Relaxed structures from a DFT study of a Si vacancy near the interface of SiO2 on 4H-SiC(1-100)

They can include metastable forms and reference structures, such as a clean host or a free molecule. Learned potentials proposed many of the starting structures, and made any amorphous part.

A periodic cell (C160H8O138Si223, charge +1, net moment 1 μB), relaxed in HSE06:
529
Lattice="12.3112 10.0772 0 -12.3112 10.0772 0 -0.1149 0.7693 25.09" pbc="T T T"
Si -4.68 5.16 0.188
Si 4.532 5.276 0.183
C -4.54 7.067 0.204
C 7.769 7.071 0.215
C -7.695 7.192 0.163
C 4.62 7.191 0.159
H -9.266 10.032 0.189
H 3.049 10.027 0.19
Si -4.684 15.244 0.197
Si 4.535 15.356 0.182
Si 1.487 5.293 0.333
C 1.501 7.183 0.255
Si 1.487 15.371 0.327
C 1.498 17.262 0.251
Si -1.556 5.143 0.368
C -1.563 7.034 0.374
Si -1.558 15.224 0.365
C -1.565 17.116 0.375
Si 3.033 2.787 1.138
C -3.154 4.54 1.142
Si -9.244 7.764 1.135
Si -6.136 7.769 1.061
Si 3.07 7.761 1.14
Si 6.173 7.769 1.069
Si 3.035 12.862 1.131
C -3.155 14.619 1.144
C -6.232 14.654 1.067
C 6.083 14.653 1.06
Si -0.01 2.65 1.177
Si -3.119 2.696 1.244
C -0.004 4.536 1.193
C 3.042 4.679 1.202
Si -3.09 7.754 1.206
Si -0.023 7.758 1.191
Si 9.22 7.756 1.213
C -9.259 9.632 1.212
C -0.069 9.637 1.21
C 3.054 9.629 1.213
C -6.135 9.654 1.176
C -3.112 9.651 1.197
C 6.177 9.653 1.181
C 9.2 9.652 1.202
Si -0.01 12.725 1.171
Si -6.208 12.769 1.155
Si -3.12 12.774 1.242
Si 6.104 12.768 1.153
C -0.005 14.613 1.187
C 3.043 14.755 1.194
Si -0.025 17.838 1.19
C -0.069 19.717 1.212
C 1.536 2.088 2.047
Si -7.709 10.282 2.033
Si 4.602 10.279 2.036
C -7.753 12.181 2.02
C 1.537 12.163 2.039
C 4.558 12.178 2.016
C -1.561 2.08 2.09
Si -10.804 10.273 2.052
Si -4.639 10.267 2.102
Si -1.581 10.262 2.107
Si 1.507 10.27 2.051
Si 7.672 10.266 2.107
Si 10.73 10.264 2.11
C -4.672 12.165 2.084
C -1.562 12.158 2.085
C 7.64 12.162 2.085
Si -6.191 5.218 2.878
Si -3.125 5.212 2.923
Si 6.115 5.219 2.887
C -6.153 7.117 2.86
C 3.066 7.139 2.934
C 6.157 7.117 2.873
Si -3.127 15.29 2.926
C 3.065 17.218 2.923
Si -0.023 5.202 2.96
Si 3.053 5.253 2.963
C -3.096 7.108 2.958
C -0.019 7.102 2.953
Si -0.022 15.279 2.954
Si 3.055 15.33 2.953
C -3.099 17.185 2.965
C -0.02 17.179 2.952
Si -1.565 2.705 3.846
Si 1.519 2.709 3.826
C -4.66 4.595 3.81
C -1.579 4.592 3.827
C 4.593 4.604 3.823
Si -4.639 7.737 3.816
Si -1.558 7.732 3.842
Si 1.52 7.747 3.83
Si 7.671 7.737 3.829
Si -7.696 7.755 3.784
Si 4.614 7.754 3.8
C -10.804 9.637 3.831
C -7.707 9.644 3.814
C 1.506 9.635 3.83
C 4.603 9.642 3.819
Si -7.734 12.79 3.809
Si -4.654 12.787 3.84
Si -1.564 12.781 3.841
Si 1.52 12.783 3.817
Si 4.578 12.788 3.803
Si 7.658 12.784 3.84
C -4.662 14.675 3.817
C -1.579 14.67 3.825
C 1.519 14.674 3.844
C 4.595 14.679 3.81
Si -1.559 17.81 3.843
Si 1.525 17.827 3.818
C 1.517 4.598 3.854
C -4.636 9.626 3.858
C -1.57 9.622 3.864
C 7.675 9.624 3.865
C 10.741 9.621 3.868
Si -0.026 0.189 4.725
C -0.026 2.083 4.721
Si -9.256 10.266 4.701
Si -6.179 10.27 4.714
Si -3.102 10.262 4.74
Si -0.026 10.261 4.725
Si 3.052 10.262 4.702
Si 6.129 10.265 4.718
Si 9.209 10.26 4.743
C -9.262 12.161 4.709
C -6.192 12.164 4.705
C -3.106 12.161 4.728
C -0.023 12.159 4.712
C 3.05 12.159 4.702
C 6.118 12.159 4.7
C 9.206 12.156 4.73
Si -4.645 5.228 5.589
Si -1.572 5.226 5.601
Si 1.507 5.227 5.625
Si 4.594 5.232 5.599
C -7.701 7.128 5.574
C -4.636 7.12 5.594
C -1.562 7.117 5.616
C 1.514 7.121 5.615
C 4.611 7.128 5.598
C 7.677 7.121 5.617
Si -4.65 15.307 5.598
Si -1.57 15.304 5.598
Si 1.517 15.304 5.609
Si 4.599 15.308 5.582
C -1.559 17.195 5.621
C 1.529 17.199 5.598
Si -0.035 2.705 6.492
C -3.103 4.593 6.489
C -0.044 4.594 6.506
C 3.054 4.599 6.505
Si -9.238 7.747 6.473
Si -3.1 7.747 6.493
Si -0.03 7.742 6.506
Si 3.06 7.744 6.488
Si -6.166 7.751 6.473
Si 6.146 7.751 6.504
C -9.258 9.635 6.481
C -6.172 9.641 6.487
C -3.096 9.639 6.511
C -0.03 9.632 6.501
C 3.047 9.633 6.482
C 6.134 9.636 6.493
C 9.214 9.63 6.519
Si -9.266 12.787 6.476
Si -6.183 12.792 6.47
Si -3.1 12.79 6.496
Si -0.029 12.782 6.478
Si 3.047 12.784 6.467
Si 6.128 12.785 6.463
Si 9.21 12.782 6.5
C -6.184 14.68 6.488
C -3.102 14.682 6.495
C -0.036 14.672 6.49
C 3.06 14.676 6.491
C 6.127 14.672 6.468
Si -3.096 17.825 6.505
Si -0.008 17.824 6.472
C -0.027 19.708 6.503
C -7.72 12.163 7.332
C 4.589 12.159 7.327
C -1.562 2.076 7.414
C 1.498 2.08 7.362
Si -10.798 10.267 7.369
Si -7.716 10.269 7.352
Si -4.635 10.278 7.378
Si -1.558 10.269 7.397
Si 1.507 10.262 7.373
Si 4.585 10.265 7.354
Si 7.67 10.27 7.377
Si 10.75 10.258 7.401
C -4.642 12.18 7.371
C -1.557 12.173 7.395
C 1.5 12.158 7.353
C 7.665 12.158 7.362
C -6.154 7.121 8.243
Si 6.132 15.303 8.233
C 0.003 17.192 8.249
Si -3.101 5.227 8.265
Si -0.057 5.222 8.287
Si 3.05 5.226 8.288
C -3.098 7.123 8.27
C -0.043 7.117 8.292
C 3.059 7.12 8.273
C 6.171 7.131 8.296
Si -6.185 15.32 8.256
Si -3.106 15.314 8.268
Si -0.028 15.299 8.258
Si 3.068 15.304 8.269
C -3.079 17.204 8.319
C 3.08 17.199 8.262
Si 1.484 2.698 9.129
C -4.649 4.588 9.101
Si -7.672 7.743 9.133
Si 4.614 7.742 9.146
C -10.805 9.63 9.15
C -7.708 9.627 9.117
C -4.625 9.65 9.148
C 4.584 9.623 9.118
C 7.665 9.648 9.149
Si -7.718 12.794 9.081
Si -4.646 12.821 9.139
Si 1.492 12.773 9.115
Si 4.591 12.79 9.074
Si 7.665 12.772 9.132
C -4.646 14.727 9.141
C 1.5 14.667 9.135
Si -1.515 17.817 9.088
Si 1.543 17.827 9.129
Si -1.568 2.695 9.202
C -1.591 4.592 9.22
C 1.482 4.586 9.155
C 4.607 4.604 9.175
Si 1.507 7.742 9.154
Si -4.628 7.759 9.151
Si -1.584 7.752 9.186
Si 7.7 7.788 9.229
C -1.558 9.647 9.178
C 1.495 9.631 9.154
C 10.756 9.595 9.204
Si -1.554 12.791 9.176
C -1.575 14.7 9.202
C 4.612 14.679 9.163
C -9.258 12.129 9.909
C 3.05 12.131 9.908
Si -9.244 10.237 9.997
Si 3.05 10.232 10.006
Si -6.177 10.284 9.989
Si -3.092 10.296 10.05
Si 6.103 10.28 9.991
C 9.193 12.106 10.047
C -6.198 12.169 9.96
C -3.108 12.193 10.027
C 6.1 12.157 9.957
C -0.017 2.081 10.113
Si 9.188 10.204 10.085
Si -0.026 10.27 10.082
C -0.013 12.177 10.094
Si -0.02 20.341 10.074
O -1.291 17.109 10.733
Si -4.66 5.238 10.841
Si 1.465 5.227 10.922
C -7.631 7.128 10.916
C -4.627 7.142 10.933
C 1.499 7.123 10.931
C 4.635 7.123 10.923
Si 1.506 15.307 10.892
Si -4.643 15.416 10.896
C 1.542 17.197 10.916
Si 4.637 5.232 10.981
Si -1.603 5.253 11.022
C -1.609 7.152 10.992
Si -1.556 15.308 10.979
Si 4.654 15.312 10.969
C 7.737 7.29 11.094
Si -9.285 12.777 11.607
Si 3.029 12.79 11.601
C 3.023 4.586 11.741
Si -6.24 12.787 11.706
Si 6.047 12.775 11.704
C 3.036 14.681 11.733
Si 0.013 17.818 11.743
C -3.195 4.558 11.786
Si 3.082 7.702 11.773
Si -6.126 7.826 11.825
Si -0.043 7.765 11.809
Si 6.101 7.848 11.837
C -9.238 9.577 11.774
C 3.05 9.579 11.789
C -6.169 9.704 11.754
C -3.09 9.717 11.835
C 6.077 9.716 11.754
Si -3.085 12.819 11.791
Si 9.195 12.751 11.8
C 6.201 14.643 11.843
C -6.093 14.665 11.848
C -3.161 14.76 11.814
Si 3.138 17.791 11.755
Si -0.04 2.718 11.933
C -0.067 4.625 11.934
Si -3.139 7.835 11.871
C 9.106 9.519 11.88
C -0.029 9.635 11.885
Si -0.015 12.822 11.897
C -0.04 14.729 11.885
C -0.06 19.646 11.851
C 8.533 8.115 12.198
C 1.599 2.03 12.644
Si -7.719 10.298 12.639
C 1.603 12.148 12.642
C -7.796 12.188 12.584
C -4.689 12.249 12.62
C 4.492 12.2 12.592
C 7.579 12.228 12.629
C -1.61 1.992 12.703
Si -10.753 10.197 12.671
Si 1.556 10.234 12.69
Si 4.55 10.312 12.651
Si -4.656 10.367 12.662
Si 7.578 10.377 12.655
C -1.573 12.19 12.708
Si 10.69 10.173 12.784
Si -1.554 10.308 12.794
O -3.626 4.95 13.133
O -3.622 15.166 13.147
O 3.251 6.924 13.219
O 3.299 17.03 13.207
O -0.315 17.125 13.167
O -0.089 7.094 13.303
Si 2.965 5.335 13.444
Si 2.971 15.45 13.428
O -5.926 7.536 13.451
O 6.26 7.498 13.463
O -3.345 7.591 13.5
Si 7.141 14.541 13.505
Si -5.16 14.578 13.503
Si 0.059 5.5 13.615
Si 0.024 15.569 13.573
H -1.68 2.346 13.742
H -1.618 12.578 13.734
O 2.108 2.488 13.928
O 2.085 12.652 13.918
O 7.295 12.932 13.868
O -4.938 12.975 13.854
H -7.692 9.84 14.041
Si 7.651 8.153 14.063
H 4.601 9.858 14.054
Si -8.567 12.855 14.121
Si 3.728 12.89 14.123
O 1.52 15.445 14.128
O 1.541 5.237 14.182
O -10.585 9.677 14.192
O 1.734 9.741 14.221
O -4.701 9.76 14.174
O 7.547 9.786 14.173
O 3.966 4.401 14.321
Si -4.656 8.132 14.326
O 10.781 9.682 14.341
O 3.944 14.515 14.331
O -1.485 9.857 14.368
O -5.726 5.141 14.82
O -0.938 5.095 14.812
O -0.935 15.139 14.787
O -5.754 15.217 14.812
O -8.126 12.165 15.484
O 4.164 12.186 15.479
O 7.914 7.78 15.641
O 2.821 7.756 15.727
Si 1.777 9.006 15.661
O 2.847 17.82 15.73
Si 1.806 19.066 15.652
O -4.66 7.853 15.914
O 0.249 8.527 15.939
Si -1.114 9.415 15.892
O 0.286 18.569 15.936
Si -1.072 19.458 15.877
Si -0.961 4.695 16.38
O -1.255 13.151 16.439
Si -0.945 14.735 16.363
Si -6.204 15.234 16.357
Si 6.12 15.236 16.365
O -1.287 3.113 16.461
O -7.208 6.411 16.496
O 5.125 6.439 16.497
O -2.35 8.68 16.598
O -9.994 10.097 16.723
O 11.589 10.729 16.664
O -2.246 18.739 16.673
Si -8.296 7.531 16.849
Si 4.003 7.539 16.831
O 2.297 10.094 16.753
O -0.772 10.681 16.813
Si -8.114 12.919 16.919
Si 4.213 12.919 16.922
O -6.832 13.87 16.949
O 5.508 13.857 16.942
O 2.963 3.862 17.109
O 0.47 4.936 17.132
O -2.146 5.475 17.125
Si 8.549 8.32 17.099
O -7.662 9.028 17.109
O 4.642 9.033 17.095
O 2.983 13.942 17.133
O 0.487 14.992 17.102
O -4.823 15.257 17.131
O -2.137 15.503 17.107
O -4.834 5.249 17.174
Si -3.804 8.363 17.233
Si -0.591 2.028 17.435
Si -0.588 12.101 17.476
O 0.946 2.433 17.707
Si 3.604 10.149 17.723
Si -8.703 10.151 17.719
O 0.959 12.498 17.718
Si 1.54 3.934 17.846
O 7.805 9.595 17.847
Si 1.55 14.001 17.849
O -8.12 11.649 17.926
O 4.203 11.643 17.921
Si -3.505 5.533 17.994
O -4.527 9.646 17.962
Si -3.509 15.577 17.958
O 3.241 7.119 18.2
O -3.699 17.189 18.208
O 3.251 17.197 18.218
O -3.66 7.139 18.32
O -1.267 2.061 18.891
O -1.259 12.225 18.929
O -3.456 4.356 19.122
O -3.462 14.448 19.135
O -9.127 9.605 19.183
O 3.204 9.597 19.192
O 1.806 4.336 19.383
Si 8.004 10.166 19.404
O 1.791 14.419 19.385
Si -4.304 10.206 19.504
Si -8.989 8.028 19.561
Si 3.321 8.013 19.55
O 9.563 9.744 19.6
O -2.735 9.792 19.641
O 7.88 11.835 19.707
O -4.436 11.866 19.785
O 4.789 7.736 20.15
O -7.516 7.779 20.162
Si -3.772 13.335 20.309
Si 8.53 13.304 20.273
O 2.061 7.619 20.45
O -0.627 8.169 20.374
O 6.978 9.291 20.366
O -0.643 18.226 20.37
Si -1.046 2.139 20.495
O -5.313 9.309 20.462
Si -1.038 12.25 20.533
O 2.06 17.71 20.458
Si -1.675 19.439 20.741
Si -1.651 9.383 20.763
Si 1.187 4.334 20.876
Si 1.199 14.422 20.887
O -2.427 2.774 21.036
O 0.171 3.08 20.978
Si 6.093 8.068 21.037
O 11.499 10.707 21.037
O 0.189 13.169 21.027
O 0.386 5.739 21.067
Si 0.604 7.347 21.079
Si -6.214 8.065 21.07
O -0.796 10.734 21.055
O -2.416 12.89 21.076
O 0.395 15.823 21.078
Si 0.601 17.431 21.081
O -5.397 6.669 21.248
O 6.925 6.687 21.249
O 7.776 14.247 21.41
O -4.538 14.269 21.432
O 2.404 4.131 21.963
O -2.641 8.976 21.964
O 9.647 8.977 21.952
O 2.43 14.225 21.956
Si -4.52 5.632 22.154
Si -4.524 15.731 22.168
O -3.087 6.423 22.347
O -3.087 16.508 22.366
O -6.822 8.354 22.533
O 5.491 8.392 22.498
O 0.639 7.894 22.586
O 0.628 17.986 22.585
Si -2.943 7.881 23.076
O -9.371 8.978 23.137
O 2.943 8.976 23.137
Si -2.952 17.972 23.082
Si 2.732 4.504 23.505
Si 2.744 14.587 23.502
Si -7.832 8.935 23.624
Si 4.485 8.938 23.614
O -4.991 5.456 23.714
Si 1.414 8.791 23.659
O -11.542 10.308 23.707
O 0.767 10.298 23.705
O -5.006 15.551 23.723
Si 1.41 18.876 23.659
O 4.083 5.414 23.768
O -7.337 10.496 23.759
O 4.972 10.5 23.766
O 4.093 15.497 23.766
O 1.455 5.419 23.929
O -4.31 8.233 23.923
O 7.992 8.24 23.932
O -1.814 10.945 23.916
O 10.497 10.947 23.918
O -4.659 10.979 23.883
O 7.653 10.977 23.887
O 1.461 15.499 23.922
H -1.62 5.493 24.048
H -1.623 15.575 24.046
O -1.668 8.102 24.059
O -1.677 18.196 24.062
Si -0.326 1.04 24.585
O 2.856 3.264 24.585
Si -0.325 11.112 24.582
Si -6.133 11.196 24.573
Si 6.179 11.195 24.578
Si -3.237 11.284 24.622
Si 9.075 11.284 24.625
O 2.862 13.343 24.578
O -0.091 2.655 24.79
O -0.089 12.729 24.785
O -6.347 12.803 24.769
O 5.968 12.802 24.769
O -3.226 12.904 24.835
O 9.086 12.903 24.837
